Calculated properties

At the r2SCAN meta-GGA level, a substitutional nitrogen impurity (N_O) in amorphous InGaZnO4 (q = -1, nitride configuration, d(N–Ga) = 1.83 Å, d(N–In) = 2.06, 2.12, 2.17 Å) (remark: a learned potential made the glass) shows a highest harmonic LVM wavenumber of the defect in a rigid host of 839 cm^-1 and an atoms-in-molecules (AIM) charge on that nitrogen atom of -1.58 e. At the r2SCAN meta-GGA level, F_i defect in amorphous In-Ga-Zn oxide, cation ratio In:Ga:Zn = 1:3:6 (total charge -1, fluoride configuration, F bonded 1.91 Å from one Ga and 2.02 Å from another) (remark: a learned potential made the glass) shows a highest harmonic LVM wavenumber of the defect in a rigid host of 474 cm^-1 and an atoms-in-molecules (AIM) charge on that fluorine atom of -0.81 e.